1. Zr6C5 (C2/m, no. 12): r2SCAN G-modulus 147 GPa, elastic modulus 352 GPa
2. CuGeF6 (P-1, no. 2): r2SCAN G-modulus 29 GPa, elastic modulus 69 GPa